With r²SCAN, we obtain for Sc6Ge2As3Te (space group No. 12) an E_f of -1.27 eV atom⁻¹. With r2SCAN+U, we obtain for CdMnPuO6 (space group No. 163) a zz component of the Cd electric-field-gradient tensor in its principal axis system of -1.38 ×10²¹ V/m², a Cd quadrupolar asymmetry parameter ηQ of 0.00, a zz component of the Mn electric-field-gradient tensor in its principal axis system of -0.68 ×10²¹ V/m², a Mn quadrupolar asymmetry parameter ηQ of 0.00, a Mn quadrupolar coupling constant CQ (absolute value) of 5.44 MHz and a highest ν_NQR(Mn) of 1.63 MHz. With r²SCAN, we obtain for NbRuRhPt (space group Pmmm) an average Bader volume of Nb of 11.8 Å³, an average Bader volume of Ru of 14.9 Å³, an average Bader volume of Rh of 15.0 Å³ and an average Bader volume of Pt of 17.4 Å³. Calculations on YPt2In7 (space group I4/mmm) with r²SCAN yield an unscreened free-electron (Drude) plasma energy of 5.53 eV, a smallest principal Drude plasma energy ħω_p of 4.34 eV, a ħω of the lowest plasmon of 12.51 eV, a plasmonic quality factor −ε1/ε2 at 633 nm of 0.31, a fraction of incident sunlight absorbed by an opaque specimen of 30 % and a luminous transmittance of a 10 nm thick film of 21 %. Calculations on Pt2Zn2Ga (space group P-3m1) with r²SCAN yield an imaginary part of the interband dielectric function at 0.5 eV of 53, an imaginary part of the interband dielectric function at 0.75 eV of 43, an imaginary part of the interband dielectric function at 1 eV of 26, an imaginary part of the interband dielectric function at 1.25 eV of 16, an imaginary part of the interband dielectric function at 1.5 eV of 11 and an imaginary part of the interband dielectric function at 2 eV of 6.5. Calculations on zinc tellurite (ZnTeO3) (space group No. 61) with r²SCAN yield an effective mass of electrons of 1.70 m0. Calculations on Y6As3P2S (space group No. 12) with r²SCAN yield an elastic constant C11 of 197 GPa, an elastic constant C12 of 31.5 GPa, an elastic constant C13 of 34.5 GPa, an elastic constant C22 of 166 GPa, an elastic constant C23 of 65.7 GPa and an elastic constant C33 of 161 GPa. Calculations on Cs2KVBr6 (space group No. 225) with r2SCAN+U+rVV10 yield a valence-band effective DOS at 300 K of 4e+20 per cm³, a ΔE to next VB (same spin) of 0.02 eV and an energy spacing ΔE between the α- and β-spin valence-band tops of 0.27 eV. Calculations on vanadyl difluoride (VOF2) (space group No. 1) with r2SCAN+U yield a [1−10] hole mass of 3.6 m0. Calculations on La2SnI2 (space group No. 164) with r2SCAN+rVV10 yield a volume of 40.3 Å³ per atom. With r2SCAN+rVV10, we obtain for K5Br4F (space group No. 139) an E_f of -2.11 eV atom⁻¹. Calculations on CsThTe2Br (space group No. 11) with r2SCAN+rVV10 yield a formation energy relative to the convex hull of 48 meV/atom, a cohesive energy (E_coh) of 4.35 eV atom⁻¹, a mass per unit volume of 5.38 g/cm3 and a formation enthalpy with spin-orbit coupling of -1.629 eV atom⁻¹.